* rhombohedral MoS2: r²SCAN+D3(BJ) (remark: doubtful) effective mass of electrons 0.66 m0 [experiment: MoS2 (P63/mmc): electron mass = 0.85 m_e (approximate, electron-doped surface layer, density of order 1e13 cm-2, ARPES)]
* monoclinic Hf3ZrSSe7 (Cm, monoclinic): PW91 (remark: doubtful: the gap is so narrow that the bands may be inverted) effective mass of electrons 0.40 m0
* hexagonal BiTeI (P6_3mc, hexagonal), sheet, N = 2 layers: r²SCAN+D4 effective mass of electrons 0.29 m0
* rhombohedral GaAlAsSb (R3m, rhombohedral): DFT-PBE (remark: doubtful: the gap is so narrow that the bands may be inverted) effective mass of electrons 0.05 m0